Simulation summary

According to DFT-r2SCAN, Rb$_{2}$U$_{3}$PuO$_{12}$ (rubidium uranium plutonium oxide) [#166] has a magnitude of the spin contribution to the plutonium magnetic moment in the presence of SOC of 3.33 μ_B and a total spin magnetic moment with spin-orbit coupling of 3.80 μB per formula unit. According to DFT-r2SCAN, the V-W-Fe compound V$_{14}$WFe [#65] has a magnitude of the spin contribution to the tungsten magnetic moment in the presence of SOC of 0.15 μ_B, a magnitude of the spin contribution to the iron magnetic moment in the presence of SOC of 1.77 μ_B and a total spin magnetic moment with spin-orbit coupling of 2.78 μB per formula unit. At the r²SCAN+rVV10 level, Tl2BaPuBr8 [P2/m] shows a magnitude of the spin contribution to the plutonium magnetic moment in the presence of SOC of 3.93 μ_B. At the r²SCAN+U level, BiMn$_{7}$O$_{12}$ (bismuth manganese oxide) [#8] shows a magnitude of the spin contribution to the manganese magnetic moment in the presence of SOC of 3.44 μ_B and a total spin magnetic moment with spin-orbit coupling of 27.98 μB per formula unit. According to r²SCAN+U, FrUF$_{6}$ (francium uranium fluoride) [#148] has a magnitude of the spin contribution to the uranium magnetic moment in the presence of SOC of 0.82 μ_B and a total spin magnetic moment with spin-orbit coupling of 0.94 μB per formula unit. At the DFT-r2SCAN level, double perovskite Sr$_{2}$CaOsO$_{6}$ shows a magnitude of the spin contribution to the osmium magnetic moment in the presence of SOC of 0.82 μ_B. According to DFT-r2SCAN, V5WRh2 [Amm2] has a magnitude of the spin contribution to the tungsten magnetic moment in the presence of SOC of 0.19 μ_B and a total spin magnetic moment with spin-orbit coupling of 1.04 μB per formula unit. At the DFT-r2SCAN level, HfZr2CoRh2Al3 [Amm2] shows a magnitude of the spin contribution to the cobalt magnetic moment in the presence of SOC of 0.59 μ_B. At the DFT-r2SCAN level, MgRuTaO6 [P42nm] shows a magnitude of the spin contribution to the ruthenium magnetic moment in the presence of SOC of 1.54 μ_B. At the r²SCAN+rVV10 level, Tl$_{2}$PbTcBr$_{8}$ (thallium lead technetium bromide) [#10] shows a magnitude of the spin contribution to the technetium magnetic moment in the presence of SOC of 2.09 μ_B. At the r²SCAN+rVV10 level, K$_{2}$SrNpS$_{4}$ (potassium strontium neptunium sulfide) [#10] shows a magnitude of the spin contribution to the neptunium magnetic moment in the presence of SOC of 2.79 μ_B and a total spin magnetic moment with spin-orbit coupling of 2.87 μB per formula unit. According to DFT-r2SCAN, Fr$_{3}$RbHg$_{2}$F$_{9}$ (francium rubidium mercury fluoride) [#164] has a magnitude of the spin contribution to the mercury magnetic moment in the presence of SOC of 0.16 μ_B and a total spin magnetic moment with spin-orbit coupling of 0.97 μB per formula unit. At the DFT-r2SCAN level, CsPtWO$_{6}$ (cesium platinum tungsten oxide) [#74] shows a magnitude of the spin contribution to the platinum magnetic moment in the presence of SOC of 0.05 μ_B and a total spin magnetic moment with spin-orbit coupling of 0.04 μB per formula unit. According to r²SCAN+U, Hg$_{4}$NiF$_{10}$ (mercury nickel fluoride) [#12] has a magnitude of the spin contribution to the nickel magnetic moment in the presence of SOC of 1.75 μ_B. At the r²SCAN+U level, CsPu$_{3}$O$_{9}$ (cesium plutonium oxide) [#2] shows a magnitude of the spin contribution to the oxygen magnetic moment in the presence of SOC of 0.11 μ_B and a total spin magnetic moment with spin-orbit coupling of 6.63 μB per formula unit. At the DFT-r2SCAN level, Nb3MnIr4 [Pmma] shows a magnitude of the spin contribution to the manganese magnetic moment in the presence of SOC of 3.63 μ_B. According to r²SCAN+U, CeMn2UO8 [I-4] has a magnitude of the spin contribution to the manganese magnetic moment in the presence of SOC of 3.23 μ_B, a magnitude of the spin contribution to the uranium magnetic moment in the presence of SOC of 0.23 μ_B and a total spin magnetic moment with spin-orbit coupling of 7.99 μB per formula unit. At the r²SCAN+U+rVV10 level, Cs2GaTiI6 [Immm] shows a magnitude of the spin contribution to the titanium magnetic moment in the presence of SOC of 1.00 μ_B. According to r²SCAN+U, Y$_{3}$Fe$_{4}$CmO$_{12}$ [#6] has a magnitude of the spin contribution to the iron magnetic moment in the presence of SOC of 3.93 μ_B, an abs(m$_{s}$) on Cm (SOC) of 6.17 μ_B and a total spin magnetic moment with spin-orbit coupling of 6.83 μB per formula unit. According to r²SCAN+rVV10, Tl2AgPdCl6 [I4/m] has a magnitude of the spin contribution to the palladium magnetic moment in the presence of SOC of 0.55 μ_B and a total spin magnetic moment with spin-orbit coupling of 0.84 μB per formula unit. At the DFT-r2SCAN level, the Ni-Rh-Ir compound Ni$_{2}$Rh$_{9}$Ir [#123] shows a magnitude of the spin contribution to the nickel magnetic moment in the presence of SOC of 0.97 μ_B. According to r²SCAN+rVV10, K$_{2}$U$_{2}$TiS$_{6}$ (potassium uranium titanium sulfide) [#12] has a magnitude of the spin contribution to the uranium magnetic moment in the presence of SOC of 2.01 μ_B, a magnitude of the spin contribution to the titanium magnetic moment in the presence of SOC of 0.95 μ_B and a total spin magnetic moment with spin-orbit coupling of 5.77 μB per formula unit. According to r²SCAN+U, Na$_{2}$LiPuBr$_{6}$ (sodium lithium plutonium bromide) [#146] has a magnitude of the spin contribution to the plutonium magnetic moment in the presence of SOC of 4.64 μ_B and a total spin magnetic moment with spin-orbit coupling of 4.86 μB per formula unit. According to r²SCAN+U, TlMnAlF$_{6}$ (thallium manganese aluminum fluoride) [#74] has a magnitude of the spin contribution to the manganese magnetic moment in the presence of SOC of 4.24 μ_B.